DFT results

vdW-DF-cx gives a Si atom occupying an Al lattice site (Si<sub>Al</sub>) in LiRhAl<sub>2</sub> (Fm-3m) (1 in 16) a DOS near E<sub>F</sub> (about ±0.4 eV) of 0.358 states/eV per atom. DFT-r2SCAN gives VPtSi (F-43m) a DOS near E<sub>F</sub> (about ±0.4 eV) of 0.667 states/eV per atom, a spin polarisation in the vicinity of the Fermi level of 99.17 % and a largest atomic spin magnetic moment of 1.118 μ_B. GFN1-xTB (tight binding) predicts that a neutral Si vacancy defect (Vac<sub>Si</sub>) (site 2 of 3) in TaSi<sub>3</sub>C<sub>4</sub> (P3m1) (32-atom cell) has a DOS near E<sub>F</sub> (about ±0.4 eV) of 0.396 states/eV per atom. AM05 predicts that a Si atom occupying a Ga lattice site (Si<sub>Ga</sub>) in InGaSe<sub>2</sub> (P4/mmm) (25% Si) has a DOS near E<sub>F</sub> (about ±0.4 eV) of 0.361 states/eV per atom. SCAN predicts that a K atom occupying a La lattice site (K<sub>La</sub>) in CaCu5-type lanthanum pentanickel (25% K) has a DOS near E<sub>F</sub> (about ±0.4 eV) of 0.825 states/eV per atom, a spin polarisation in the vicinity of the Fermi level of -57.54 %, a cell spin magnetic moment of 8.268 μ_B and a largest atomic spin magnetic moment of 0.542 μ_B. TPSS predicts that Ti<sub>2</sub>NbN<sub>3</sub> (I4/mmm) has a DOS near E<sub>F</sub> (about ±0.4 eV) of 0.435 states/eV per atom. WC gives a 2D sheet of platinum(IV) selenide (PtSe<sub>2</sub>) (remark: doubtful: the average over energy may be far from the value at the Fermi level itself, and can even change the other way) a DOS near E<sub>F</sub> (about ±0.4 eV) of 0.012 states/eV per atom. DFT (LDA) gives NbSiC2 (R3m) a DOS near E<sub>F</sub> (about ±0.4 eV) of 0.414 states/eV per atom.